compound; symmetry; system; functional; remark; result; measured
Mg2Cd4Te5S; Cm; -; PBE+D3(BJ); -; electron effective mass 0.10 m0; -
MgCdZn2O4; Pm, monoclinic; -; DFT-PBE; -; "unit-cell edge length a 5.425 angstrom; lattice parameter b 3.362 angstrom; length of lattice vector c 5.881 angstrom"; -
1T-TiSe2; P-3m1; sheet, 3 layers; DFT (LDA); -; work function 5.63 eV; -
Li6VCl8; Fm-3m; neutral Cl vacancy (6-fold site), 30-atom cell; DFT-r2SCAN; -; "net μ_spin per cell 6.999 Bohr magnetons; maximum atom-resolved spin moment 2.643 Bohr magnetons"; -
InAlPSb; R3m, rhombohedral; (11-20) slab, 8.4-Å-thick slab; DFT (LDA); -; "average nearest-neighbour interatomic distance 2.484 angstrom; film thickness (nucleus to nucleus) 7.622 angstrom; minimum atomic pair distance r_min 2.345 angstrom"; -
Ni; Fm-3m, cubic; substitutional Pd atom, substitution level 1/27; DFT-PBE; -; "unit-cell edge length a 3.539 angstrom; avg. dopant–NN distance (12 neighbors) 2.541 angstrom; relative change in volume per atom 1.895 %"; -
AuCu2Sn3; C2/m, monoclinic; (110) slab, 8.2-Å-thick slab; DFT-PBEsol; -; "average nearest-neighbour interatomic distance 2.600 angstrom; film thickness (nucleus to nucleus) 7.343 angstrom; minimum atomic pair distance r_min 2.479 angstrom"; -
MnCo2; P-3m1; (0001) surface, 5.9 Å film; PET-OMat-S (machine-learned potential); -; surface formation energy 2.17 J/m2; -
ScZr3Si4; Imm2, orthorhombic; -; PET-MAD-S 1.6 (machine-learned potential); -; softest optical mode frequency at q = 0 (negative if unstable) 155.1 cm⁻¹; -
Hf3S4Se2; C2/m, monoclinic; isolated sheet, 2-layer slab; PBE+D3(BJ); -; electron affinity χ 5.12 eV; -
GaAlP2; P3m1; (11-20) surface, 9.7 Å film; DFT (LDA); -; VBM depth below vacuum 5.79 eV; -
MgCuAl2; Cmcm; -; DFT-PBEsol; -; D(E) averaged from about 0.4 eV below to about 0.4 eV above E_F 0.271 states/eV per atom; -
TaMnIrAl; F-43m; (110) surface, 6.4 Å film; DFT (LDA); doubtful; "average nearest-neighbour interatomic distance 2.530 angstrom; film thickness (nucleus to nucleus) 4.547 angstrom; minimum atomic pair distance r_min 2.459 angstrom"; -
HfZr3S8; P-3m1, trigonal; isolated sheet, 1L; PET-OMat-S+D3(BJ) (machine-learned potential); -; cleavage energy 0.41 J/m2; -
SnGe7Se5S3; Pm; -; rev-vdW-DF2; -; hole effective mass (harmonic mean over directions) 0.383 m0; -
TiNbC2; R-3m, rhombohedral; Mo atom occupying a Ti lattice site, substitution level 1/7; LAK; -; D(E) averaged from about 0.4 eV below to about 0.4 eV above E_F 0.314 states/eV per atom; -
H4CoO2Cl2; C2/m, monoclinic; Ni atom occupying a Co lattice site, substitution level 1/4; WC; -; "net μ_spin per cell 11 Bohr magnetons; maximum atom-resolved spin moment 2.495 Bohr magnetons"; -
ω-Ti; -; -; rev-vdW-DF2; -; D(E) averaged from about 0.2 eV below to about 0.2 eV above E_F 1.018 states/eV per atom; -
rhombohedral Bi2Se3; R-3m; sheet, 3 layers; r2SCAN+D3(BJ); -; electron affinity χ 5.05 eV; -
monoclinic ZrO2; P21/c; (010) surface, 7.9 Å film; HSE06@PBE; -; electron affinity χ 1.35 eV; ZrO2 (phase not stated): electron affinity 2.4 eV
LuInGaAlO6; Cm, monoclinic; -; DFT-r2SCAN; -; hole effective mass (harmonic mean over directions) 2.463 m0; -
Ti5SnN6; C2/m; -; r2SCAN+SOC; -; D(E) averaged from about 0.4 eV below to about 0.4 eV above E_F 0.456 states/eV per atom; -
Mg2PBr; R3m, rhombohedral; (11-20) slab, 16.9-Å-thick slab; HSE06@PBE; -; electron affinity χ 3.96 eV; -
CaZrS3; R32, rhombohedral; -; HSE06@PBE; -; calculated band gap 2.62 eV; -
SiGe; P-6m2, hexagonal; In atom occupying a Si lattice site (next to 4 Ge), 6.25% In-doped; DFT-PBEsol; -; "unit-cell edge length a 3.935 angstrom; length of lattice vector c 12.99 angstrom; avg. dopant–NN distance (4 neighbors) 2.548 angstrom; relative change in volume per atom 1.642 %"; -
YSc2InAlN5; Imm2; -; SevenNet-l3i5 (machine-learned potential); doubtful: the cell and its end members may not have kept one structure; formation energy referenced to the Imm2 phases of Sc3InAlN5 and Y3InAlN5 2.35 meV atom⁻¹; -
CoSBr; Pmmn, orthorhombic; isolated sheet, 1L; DFT-r2SCAN; -; electron affinity χ 5.77 eV; -
HfSiO4; Cmmm; (010) surface, 13.1 Å film; DFT-PBEsol; -; VBM depth below vacuum 7.23 eV; -
ScIn2Ga3N6; Cm, monoclinic; -; DFT-PBE; -; ΔE_f -0.40 eV/atom; -
CaFe2P2; I4/mmm, tetragonal; -; vdW-DF; doubtful: it includes the strain energy of another functional's geometry; ΔE_f -0.76 eV/atom; -
In2AlAs3; Cm; neutral Cu interstitial, 30-atom cell, from the pure elements; MACE-MPA-0 (machine-learned potential); -; E_f 1.24 eV; -
PdNiGe; P4/nmm, tetragonal; (100) slab, 9.0-Å-thick slab; DFT-PBEsol; -; "average nearest-neighbour interatomic distance 2.379 angstrom; film thickness (nucleus to nucleus) 7.270 angstrom; minimum atomic pair distance r_min 2.323 angstrom"; -